DFT results

Al5S8 (F-43m) was studied in r²SCAN, where its ε″ (interband, 3 eV) equals 0.17 and its ε″ (interband, 5 eV) equals 2.9.

monoclinic AgZn2WO6 (C2/m) was studied in r²SCAN, where its largest magnetic moment from the spin density integrated over an atomic sphere equals 0.42 μB.

hexagonal Zr4BiSbP2 (P-6m2) was studied in r²SCAN, where its plasma frequency equals 2.37 eV, its Fermi velocity vF (rms) equals 4.27 ×10⁵ m/s, its λ × ρ0 equals 42.0 ×10⁻¹⁶ Ω m², its minimum plasma frequency equals 2.09 eV, its ωp,max equals 2.50 eV and its electrical resistivity times electron mean free path (ρ·λ) for transport along the best axis equals 36.7 ×10⁻¹⁶ Ω m².

Within r²SCAN+U shifted to the HSE06 gap, triclinic Mn3Sn(PO4)6 (P1) is found to have a RI at 589 nm (vibration direction 56° from b) of 1.46, a refractive index n for 589 nm light polarised at 25° to the c axis of 2.27 and a refractive index at 589 nm in a direction 17° from the a axis of 2.51.